Computed values

| Formula | System | Functional | Remark | Segregation energy from the same sort of site in bulk TiSi2 (negative if bound) (most stable site) [eV] |
|---|---|---|---|---|
| C_i at the (101) twin boundary in TiSi2 (C54) | 1.24 solute atoms nm⁻², cell setting with a shortest and c longest | RPBE | not checked against measurements | -1.00 |